Compound & Symmetry & Case & Functional & Remark & Result \\
\hline
wurtzite carborundum & - & Bi incorporated on the Si sublattice (Bi$_{Si}$), site fraction 1/18 & DFT (LDA) & doubtful: the moment doesn't fit the electron count, so bands are partly filled on this k-mesh & total spin magnetic moment of the cell 0.519 μB; maximum spin magnetic moment on a single atom 0.053 μB \\
In2GaAlO6 & R3 & Pb substituting for In (site 2 of 2), 1 in 8 & PBE+D3 & doubtful & total spin magnetic moment of the cell 0.926 μB \\
manganous oxide & No. 166 & Cl incorporated on the O sublattice (Cl$_{O}$), site fraction 1/14 & DFT-PBE & doubtful & total spin magnetic moment of the cell 0.007 μB; maximum spin magnetic moment on a single atom 4.010 μB \\
ordered Hf$_{0.25}$Zr$_{0.25}$Ti$_{0.5}$O$_{2}$ & No. 6 & neutral H interstitial (H$_{i}$), simulation box of 24 atoms & DFT-PBE & - & total spin magnetic moment of the cell 1 μB; maximum spin magnetic moment on a single atom 0.305 μB \\
H$_{6}$AlO$_{4}$Cl & No. 15 & Se incorporated on the Cl sublattice (Se$_{Cl}$), site fraction 1/4 & RPBE & - & total spin magnetic moment of the cell 1 μB; maximum spin magnetic moment on a single atom 0.372 μB \\
W3MoO12 & P4mm & neutral W vacancy (site 2 of 3), 32-atom cell & LAK & - & total spin magnetic moment of the cell 1.998 μB; maximum spin magnetic moment on a single atom 0.382 μB \\
In4PAs2Sb & R3m & Si substituting for Sb, 1 in 4 & DFT-r2SCAN & doubtful: the moment doesn't fit the electron count, so bands are partly filled on this k-mesh & total spin magnetic moment of the cell 0.584 μB; maximum spin magnetic moment on a single atom 0.054 μB \\
cadmium thiochromite & No. 141 & Cu incorporated on the Cd sublattice (Cu$_{Cd}$), site fraction 1/4 & BLYP & - & total spin magnetic moment of the cell 23 μB; maximum spin magnetic moment on a single atom 2.755 μB \\
Cd$_{6}$S$_{5}$Te & No. 156 & Li incorporated on the Cd sublattice (Li$_{Cd}$) (site 4 of 6), with 4.17% lithium & DFT-PBEsol & doubtful: the moment doesn't fit the electron count, so bands are partly filled on this k-mesh & total spin magnetic moment of the cell 0.557 μB; maximum spin magnetic moment on a single atom 0.059 μB \\
magnesiochromite (magnesium chromite) & - & Mn incorporated on the Cr sublattice (Mn$_{Cr}$), with 12.5% manganese & DFT-PBEsol & not the ground state & total spin magnetic moment of the cell 25 μB; maximum spin magnetic moment on a single atom 3.700 μB \\
Al$_{2}$CS & No. 160 & P incorporated on the C sublattice (P$_{C}$), site fraction 1/16 & DFT-r2SCAN & doubtful & total spin magnetic moment of the cell 0.000 μB; maximum spin magnetic moment on a single atom 0.000 μB \\
ordered WSe$_{1.5}$Te$_{0.5}$ & No. 156 & Bi incorporated on the Te sublattice (Bi$_{Te}$), site fraction 1/4 & DFT-PBEsol & doubtful: the moment doesn't fit the electron count, so bands are partly filled on this k-mesh & total spin magnetic moment of the cell 0.643 μB; maximum spin magnetic moment on a single atom 0.139 μB \\